{"formula": "monoclinic Cu₂B₂SeS₃", "sg": "No. 5", "case": "Be-on-B substitution (Be(B))", "xc": "HSE06", "acceptor ionization energy (0/-) [eV]": 0.09, "Ec − ε(0/-) [eV]": 2.48}
{"formula": "orthorhombic diantimony trisulfide", "case": "native S interstitial (Sᵢ), under the most favorable growth conditions for the defect", "xc": "r2SCAN+rVV10 with HSE06 band edges", "remark": "further charges may be stable", "formation energy with the Fermi level at midgap [eV]": 0.98}
{"formula": "AgAlGe2O6", "sg": "C2/c", "case": "Mn on Al's site", "xc": "HSE06", "remark": "further charges may be stable", "ε(+/0) − Ev [eV]": 0.05, "donor ionization energy (+/0) [eV]": 3.19, "acceptor ionization energy (0/-) [eV]": 1.68, "Ec − ε(0/-) [eV]": 1.56}
{"formula": "stannite CuZn2GaSe4", "sg": "I-42m", "xc": "r2SCAN", "minimum Cu–Se interatomic distance [Å]": 2.42, "minimum Ga–Se interatomic distance [Å]": 2.43, "minimum Zn–Se interatomic distance [Å]": 2.45}
{"formula": "Sr3CaGe2", "sg": "Ibam", "case": "(011) surface, ending in Ge over Sr", "xc": "r2SCAN", "energy of occupied surface states above the valence band maximum [eV]": 0.15, "energy of the lowest unoccupied surface state below the CBM [eV]": 0.28, "directionally averaged tensile surface stress [N/m]": -0.1}
{"formula": "orthorhombic Sr₂IrO₅(001) slab", "sg": "No. 62", "case": "outermost layer SrO, subsurface 2 O, from the bulk band edges", "xc": "HSE06", "valence band maximum below the vacuum level [eV]": 4.67}
{"formula": "4H-SiC", "sg": "P63mc", "case": "As on Si's site next to interstitial N", "xc": "r2SCAN", "remark": "N_i can rearrange into a lower defect", "complex binding energy for As(Si) (q = +1) + Nᵢ (q = +1) -> (As(Si)-Nᵢ) (q = +2) (positive means attraction) [eV]": -0.55, "complex binding energy for As(Si) (q = +1) + Nᵢ (q = 0) -> (As(Si)-Nᵢ) (q = +1) (positive means attraction) [eV]": 0.12, "complex binding energy for As(Si) (q = +1) + Nᵢ (q = -1) -> (As(Si)-Nᵢ) (q = 0) (positive means attraction) [eV]": 0.52}
{"formula": "orthorhombic EuPdCd(100) slab", "sg": "No. 62", "case": "outermost layer Eu, subsurface Cd", "xc": "r2SCAN", "shift of the outer Eu atoms toward the vacuum, relative to the slab midplane [Å]": -0.14}